DFT results

We ran r²SCAN on Zn diffusion along the Σ3 (112)[1-10] symmetric tilt grain boundary in bcc Mo (remark: this method missed its lab check) and found that its activation energy for migration of the Zn–vacancy pair on Mo sites along [1-10] is 1.55 eV and its activation energy for migration of the Zn–vacancy pair on Mo sites along [11-1] is 1.34 eV.